Simulation summary

harmonic transition-state theory on optB88-vdW//rev-vdW-DF2 predicts that the reaction Ni(iPr-dad)2* → Ni(CH3CH(CH3)NCHCHNC(CH3)CH3)(iPr-dad)* + H* on Al/Ni-terminated NiAl(110) precovered with 0.6 iPr-dad per nm² (1.64 nm² cell, iPr-dad: 1,4-diisopropyl-1,4-diazabutadiene) (remark: the same calculation in rev-vdW-DF2 missed its lab check on clean surfaces' barriers; any barrier to entering the layer is left out; may be too fast, as any rise to the separated fragments isn't counted) has a log10 of the probability of reaction per impinging gas molecule at 300 °C, provided the layer does not block it of -0.1.

harmonic transition-state theory on r2SCAN+rVV10//rev-vdW-DF2 predicts that MoO2Cl2(ads) → MoOCl2(ads) + O(ads) on Mo(110) at an Al precoverage of 14.3 nm⁻² (surface cell area 1.12 nm²) (remark: the same calculation in rev-vdW-DF2 missed its lab check on clean surfaces' barriers; may be too fast, as any rise to the separated fragments isn't counted) has a log10 of the probability of reaction per surface impingement from the gas at 300 °C of 0.0.

harmonic transition-state theory on RPBE//rev-vdW-DF2 predicts that the splitting of surface-bound SiH2Cl2 into surface-bound SiHCl2 and one hydrogen adatom on the Si termination of C54-TiSi2(111) precovered with N(CH3)2 at an areal density of 3.7 nm⁻² (surface cell area 1.36 nm²) (remark: the layer rearranges into a higher form than its reference, and a lower one may exist; any barrier to entering the layer is left out) has a log10 of the probability of reaction per impinging gas molecule at 300 °C, provided the layer does not block it of -18.1.

harmonic transition-state theory on optB88-vdW//rev-vdW-DF2 gives SiHCl3* dissociation into SiHCl2* and Cl* on the Si-terminated (112) surface of tetragonal WSi2 with 14.5 preadsorbed F atoms per nm² (surface cell area 1.24 nm²) (remark: the same calculation in rev-vdW-DF2 missed its lab check on clean surfaces' barriers; the layer has a lower arrangement that the search missed; the surface itself rearranges; counts from the reactant's rearranged layer; the top may be too high, as its layer is in a higher form than the reactant's; may include a further rebuilding of the surface; only an estimate, as no saddle converged) a log10 of the probability of reaction per impinging gas molecule at 300 °C, provided the layer does not block it of -17.9.

harmonic transition-state theory on optB88-vdW//rev-vdW-DF2 gives the reaction N2H4* → 2 NH2* on Rh(111) precovered with 2.5 Me-amd per nm² (1.57 nm² cell, Me-amd: N,N'-dimethylacetamidinate) (remark: the same calculation in rev-vdW-DF2 missed its lab check on clean surfaces' barriers; any barrier to entering the layer is left out) a log10 of the probability of reaction per impinging gas molecule at 300 °C, provided the layer does not block it of 0.0.

harmonic transition-state theory on optB88-vdW//rev-vdW-DF2 predicts that the reaction IrF6* → IrF5* + F* on Ir(211) precovered with 3.7 Al per nm² (1.09 nm² cell) (remark: the same calculation in rev-vdW-DF2 missed its lab check on clean surfaces' barriers; the surface itself rearranges; may be too fast, as any rise to the separated fragments isn't counted) has a log10 of the probability of reaction per surface impingement from the gas at 300 °C of 0.0.

harmonic transition-state theory on optB88-vdW//rev-vdW-DF2 gives the reaction Ru(cymene)(chd)* → Ru(cymene)* + chd* on Ru(0001) precovered with 5.7 CO per nm² (1.59 nm² cell, chd: 1,3-cyclohexadiene, cymene: p-cymene) (remark: the same calculation in rev-vdW-DF2 missed its lab check on clean surfaces' barriers; the barrier may be too high, as the path starts above the reactants' lowest state; the path may rise further; any barrier to entering the layer is left out; only an estimate, as no saddle converged; may be too fast, as any rise to the separated fragments isn't counted) a log10 of the probability of reaction per impinging gas molecule at 300 °C, provided the layer does not block it of -2.2.

harmonic transition-state theory on optB88-vdW//rev-vdW-DF2 gives the reaction AlH(CH3)2* → Al(CH3)2* + H* on Al-terminated θ-CuAl2(001) precovered with 2.2 hfac per nm² (1.83 nm² cell, hfac: hexafluoroacetylacetonate) (remark: the same calculation in rev-vdW-DF2 missed its lab check on clean surfaces' barriers; the layer has a lower arrangement that the search missed; counts from the reactant's rearranged layer; the search may have missed a lower arrangement of the layer) a log10 of the probability of reaction per impinging gas molecule at 300 °C, provided the layer does not block it of 0.0.

harmonic transition-state theory on r2SCAN+rVV10//rev-vdW-DF2 predicts that splitting of Co(CH2CHCH2)(CO)3* into co-products Co(CO)3* and CH2CHCH2* on the (0001) face of cobalt (remark: the same calculation in rev-vdW-DF2 missed its lab check on barriers; its magnetic state may differ from rev-vdW-DF2's; it probably has a faster way to split) has a log10 of the probability of reaction per surface impingement from the gas at 300 °C of 0.0.

harmonic transition-state theory on RPBE//rev-vdW-DF2 gives SiH3Cl(ads) → SiH2Cl(ads) + H(ads) on NiSi2(111) (Si termination, Si precoverage 15.6 nm⁻²) (surface cell area 1.15 nm²) a log10 of the probability of reaction per surface impingement from the gas at 300 °C of -12.3.

harmonic transition-state theory on rev-vdW-DF2 predicts that the reaction Ni(CH2CHCH2)(Cp)* → Ni(Cp)* + CH2CHCH2* on Ni-terminated δ-Ni2Si(100) (axes b < a < c) precovered with 7.6 H per nm² (1.05 nm² cell) (remark: this method missed its lab check on clean surfaces' barriers; the layer rearranges into a higher form than its reference, and a lower one may exist; close to its periodic image, so may depend on the cell's size; a lower path may have been missed; only an estimate, as no saddle converged; may be too fast, as any rise to the separated fragments isn't counted) has a log10 of the probability of reaction per impinging gas molecule at 300 °C, provided the layer does not block it of 0.0.

harmonic transition-state theory on RPBE//rev-vdW-DF2 predicts that the reaction Al(N(CH3)2)3* → Al(N(CH3)2)2* + N(CH3)2* on Al/Sc-terminated Al3Sc(111) precovered with 2.0 (MeCp) per nm² (surface cell area 2.03 nm²) (remark: the surface itself rearranges; may be too fast, as any rise to the separated fragments isn't counted) has a log10 of the probability of reaction per impinging gas molecule at 300 °C, provided the layer does not block it of -19.8.

harmonic transition-state theory on rev-vdW-DF2 predicts that the reaction Mo(N(CH3)2)4* → Mo(CH3NCH2)(N(CH3)2)3* + H* on Si-terminated tetragonal MoSi2(112) precovered with 6.1 Cl per nm² (surface cell area 1.65 nm²) (remark: this method missed its lab check on clean surfaces' barriers; the surface itself rearranges; the layer rearranges into a higher form than its reference, and a lower one may exist; the search may have missed a lower arrangement of the layer; may include a further rebuilding of the surface; any barrier to entering the layer is left out; may be too fast, as any rise to the separated fragments isn't counted) has a log10 of the probability of reaction per impinging gas molecule at 300 °C, provided the layer does not block it of -5.4.

harmonic transition-state theory on rev-vdW-DF2 gives the reaction Si3H8* → SiH3SiH2* + SiH3* on Ni/Si-terminated NiSi(111) precovered with 8.6 CO per nm² (1.16 nm² cell) (remark: this method missed its lab check on clean surfaces' barriers; the barrier may be too high, as the path starts above the reactants' lowest state; the surface itself rearranges; the layer rearranges into a higher form than its reference, and a lower one may exist) a log10 of the probability of reaction per impinging gas molecule at 300 °C, provided the layer does not block it of -31.2.

harmonic transition-state theory on rev-vdW-DF2 predicts that SiH2I2(ads) → SiHI2(ads) + H(ads) on Si-terminated PtSi(011), axes b < a < c, at an F precoverage of 5.1 nm⁻² (surface cell area 1.58 nm²) (remark: this method missed its lab check on clean surfaces' barriers; any barrier to entering the layer is left out) has a log10 of the probability of reaction per impinging gas molecule at 300 °C, provided the layer does not block it of -4.8.

harmonic transition-state theory on RPBE//rev-vdW-DF2 gives Si2H6* → 2 SiH3* on I-precovered, Si-terminated NbSi2(10-12) (5.2 I nm⁻²) (surface cell area 1.53 nm²) (remark: the layer rearranges into a higher form than its reference, and a lower one may exist; any barrier to entering the layer is left out; no saddle, and the path may rise further) a log10 of the probability of reaction per impinging gas molecule at 300 °C, provided the layer does not block it of -25.8.